DFT results

intermetallic Li2AuIn in F-43m, no. 216 by r2SCAN (remark: not checked against measurements) → AFS (sum of spin-up and spin-down) 31.0 Å⁻², vF (Fermi-surface average) 11.5 ×10⁵ m/s, DOS at EF 0.293 states/(eV atom)
D023 zirconium trialuminide, Al3Zr-type structure by LAK (remark: not checked against measurements) → AFS (sum of spin-up and spin-down) 15.9 Å⁻², vF (Fermi-surface average) 8.00 ×10⁵ m/s, DOS at EF 0.232 states/(eV atom)
211 MAX phase AlCNb2 by HSE06 (remark: not checked against measurements) → AFS (sum of spin-up and spin-down) 22.8 Å⁻², vF (Fermi-surface average) 6.96 ×10⁵ m/s, DOS at EF 0.345 states/(eV atom)
intermetallic Li2PdIn in F-43m, no. 216 by HSE06 (remark: not checked against measurements) → AFS (sum of spin-up and spin-down) 34.2 Å⁻², vF (Fermi-surface average) 11.2 ×10⁵ m/s, DOS at EF 0.318 states/(eV atom)
ScRu3C (scandium ruthenium carbide) in Pm-3m, no. 221 by HSE06 (remark: not checked against measurements) → AFS (sum of spin-up and spin-down) 20.0 Å⁻², vF (Fermi-surface average) 6.59 ×10⁵ m/s, DOS at EF 0.266 states/(eV atom)
CaRh2Ge2 in I4/mmm by r2SCAN (remark: not checked against measurements) → AFS (sum of spin-up and spin-down) 16.6 Å⁻², vF (Fermi-surface average) 7.16 ×10⁵ m/s, DOS at EF 0.272 states/(eV atom)
SnP in I4mm by PBEsol (remark: not checked against measurements) → AFS (sum of spin-up and spin-down) 25.3 Å⁻², vF (Fermi-surface average) 13.8 ×10⁵ m/s, DOS at EF 0.254 states/(eV atom)
fcc copper by r2SCAN (VASP) (remark: not checked against measurements) → AFS (sum of spin-up and spin-down) 46.5 Å⁻², vF (Fermi-surface average) 11.5 ×10⁵ m/s, DOS at EF 0.286 states/(eV atom)
lithium metal in Im-3m, no. 229 by HSE06 (remark: not checked against measurements) → AFS (sum of spin-up and spin-down) 31.6 Å⁻², vF (Fermi-surface average) 10.4 ×10⁵ m/s, DOS at EF 0.398 states/(eV atom)
intermetallic Li2RhGa in F-43m, no. 216 by LAK (remark: not checked against measurements) → AFS (sum of spin-up and spin-down) 32.4 Å⁻², vF (Fermi-surface average) 8.84 ×10⁵ m/s, DOS at EF 0.306 states/(eV atom)
intermetallic Li2AgAl in F-43m, no. 216 by TASK (remark: not checked against measurements) → AFS (sum of spin-up and spin-down) 34.3 Å⁻², vF (Fermi-surface average) 11.9 ×10⁵ m/s, DOS at EF 0.285 states/(eV atom)
Ni3Sn-type MoRh3 by r2SCAN (remark: not checked against measurements) → AFS (sum of spin-up and spin-down) 34.0 Å⁻², vF (Fermi-surface average) 4.40 ×10⁵ m/s, DOS at EF 0.830 states/(eV atom)
α-tungsten by RPBE (remark: not checked against measurements) → AFS (sum of spin-up and spin-down) 35.0 Å⁻², vF (Fermi-surface average) 9.49 ×10⁵ m/s, DOS at EF 0.425 states/(eV atom)
hexagonal rhodium monoboride by TASK (remark: not checked against measurements) → AFS (sum of spin-up and spin-down) 16.7 Å⁻², vF (Fermi-surface average) 9.28 ×10⁵ m/s, DOS at EF 0.119 states/(eV atom)
A15 GeMo3 in Pm-3n, no. 223 by HSE06 (remark: not checked against measurements) → AFS (sum of spin-up and spin-down) 32.4 Å⁻², vF (Fermi-surface average) 7.52 ×10⁵ m/s, DOS at EF 0.411 states/(eV atom)
AlC2Ta3 MAX phase by TASK (remark: not checked against measurements) → AFS (sum of spin-up and spin-down) 3.77 Å⁻², vF (Fermi-surface average) 5.17 ×10⁵ m/s, DOS at EF 0.0614 states/(eV atom)